r2SCAN+rVV10 predicts that PaHSeBr (space group R3m, no. 160) has a mean energy of the filled selenium 4p states measured from the Fermi level of -3.15 eV, an occupation n_4p per Br atom of 5.1 and a mean energy of the filled bromine 4p states measured from the Fermi level of -5.07 eV.
r2SCAN+U predicts that Cs2USBr5 (space group I4mm, no. 107) has a zz component of the Cs electric-field-gradient tensor in its principal axis system of -1.32 ×10²¹ V/m², an EFG asymmetry parameter η at the Cs site of 0.21, a Cs quadrupolar coupling constant CQ (absolute value) of 0.110 MHz, a highest Cs NQR frequency of 0.023 MHz, a zz component of the S electric-field-gradient tensor in its principal axis system of -1.05 ×10²¹ V/m² and an EFG asymmetry parameter η at the S site of 0.00.
r2SCAN predicts that Pd8AlSb2 (space group C2/m, no. 12) has a Sb quadrupolar coupling constant CQ (absolute value) of 79.7 MHz and a highest Sb NQR frequency of 23.8 MHz.
r2SCAN+rVV10 gives La8Ir3Te4Se (space group R-3m) a dNN(La–Ir) of 2.92 Å, a dNN(La–Se) of 3.07 Å and a dNN(La–Te) of 3.22 Å.
r2SCAN predicts that GdRh2Si2 (space group I4/mmm, no. 139) has a net spin moment of 0.00 μB/atom.
r2SCAN gives Y4Zr3O12 (space group P-1, no. 2) a 44 component of the elastic stiffness tensor in Voigt notation of 87.0 GPa, a 55 component of the elastic stiffness tensor in Voigt notation of 87.1 GPa, a 66 component of the elastic stiffness tensor in Voigt notation of 97.5 GPa, a 14 component of the elastic stiffness tensor in Voigt notation of -8.1 GPa, a 15 component of the elastic stiffness tensor in Voigt notation of 1.8 GPa and a 16 component of the elastic stiffness tensor in Voigt notation of 1.8 GPa.
HSE06 gives (O2)PdF5 (space group P1) a size of the largest magnetic moment inside any oxygen atomic sphere of 0.31 μ_B.
r2SCAN gives YbAu4 (space group I4/m, no. 87) a volume dependence of the magnetic moment, ∂ln m/∂ln V of -1.47 and a bulk modulus of 109 GPa.
r2SCAN predicts that SrMg2Pt3 (space group P6/mmm) has a D(EF) of 0.41 per eV per atom.
r2SCAN predicts that MnAu12Al6 (space group R-3, no. 148) has a ρ × λ (worst axis) of 19.7 ×10⁻¹⁶ Ω m² and a spin polarization P of the electric current of 6 %.
r2SCAN gives Hf15SiO32 (space group P1, no. 1) a dNN(Si–O) of 1.72 Å and a dNN(Hf–O) of 1.99 Å.
r2SCAN predicts that HfWMn2 (space group Fm-3m, no. 225) has a Drude plasma frequency of 3.25 eV, a square root of the mean-square Fermi velocity of 4.36 ×10⁵ m/s and a ρ0λ product of 22.6 ×10⁻¹⁶ Ω m².